Crystal  System  Theory  Backward pull on the S atom 127.1 fs into the trajectory [eV/Å]
initially bare Cu(111), then modified (added S: 13.7 per nm²)  recoil ejection of S from the surface, kick along the outward normal to the S atom, which has 4 S-Cu bonds to the surface and is outermost, 0.66 nm² cell at 0 K, one trajectory after a recoil of 7.492 eV  r2SCAN molecular dynamics  0.21